the magnesium platinum gold oxide MgPtAu$_{2}$O$_{4}$ [C2/m] was studied in HSE06 hybrid DFT, where its formation energy equals -0.93 eV per atom.
Within r2SCAN meta-GGA, the palladium gallium telluride Pd$_{2}$GaTe [P2$_{1}$/c] is found to have a formation energy of -0.50 eV per atom.
Within the Boltzmann equation for a metal (on r2SCAN's electron-phonon coupling, with PBEsol's spin-orbit correction), LuZr2N3 [P-3m1] (spin-orbit: if heavy) is found to have a phonon-limited resistivity at 300 K of 21.04 μΩ cm, a phonon-limited resistivity at 300 K along the best direction in r2SCAN, with any correction for spin-orbit coupling of 18.75 μΩ cm, a ratio of the highest to the lowest resistivity by direction in r2SCAN, with any correction for spin-orbit coupling of 1.48, a mean free path of electrons at 300 K in r2SCAN, with any correction for spin-orbit coupling of 6.0 nm, a Drude lifetime of the electrons at 300 K in r2SCAN, with any correction for spin-orbit coupling of 6.4 fs and a resistivity at 300 K of a square wire 8 nm wide in r2SCAN, with any correction for spin-orbit coupling of 29.5 μΩ cm.
the scandium indium oxide Sc$_{4}$In$_{2}$O$_{9}$ [P$\bar{3}$c1] was studied in r2SCANh, where its electronic permittivity equals 4.11, its lowest optical vibration at Γ equals 90 cm⁻¹ and its highest vibration at Γ, with the longitudinal shift equals 705 cm⁻¹.